Simulation summary

hydroxylated low-cristobalite SiO2(101) with 4.9 non-geminal silanols per nm², etch step (*NH)3SiF + HF(g) → (*NH)2SiF2 + *NH2 (HF breaking the Si-N back bond; NH in place of three of the site's O neighbours), simulation cell with a 1.63 nm² cross-section parallel to the surface by HSE06-D3(BJ)//r2SCAN+rVV10 (remark: r2SCAN+rVV10 missed its lab check on barriers) → Ea from the adsorbed state 1.14 eV, transition-state energy relative to the separated reactants 0.51 eV, activation barrier in the reverse direction 0.94 eV
TiN(111), with a full layer of NH in the places of the next N, reaction N-H* + TiCl4 → N-TiCl3* + HCl (first ligand exchange), cell cross-section 0.93 nm² parallel to the surface by rev-vdW-DF2//r2SCAN+rVV10 (remark: r2SCAN+rVV10 missed its lab check on barriers; a higher saddle may lie on the way; a lower path may exist) → Ea from the adsorbed state 0.74 eV, transition-state energy relative to the separated reactants -0.15 eV, backward barrier from the adsorbed products 0.65 eV, Ea,overall incl. desorption (largest energy increase from any state to a later one) 1.03 eV